Computed values

[PBEsol+D3(BJ)] monoclinic Cl2Se3 (P21/c, monoclinic), +2.4% uniaxial strain along [100], other dimensions held: CBM effective mass = 0.87 m0
[LDA] VMn3O8 (R-3m), +2.25% uniaxial strain along [11-20]: density of states N(E) averaged over approximately E_F ± 0.4 eV = 0.353 states/eV per atom, maximum site-projected spin moment = 2.740 μ_B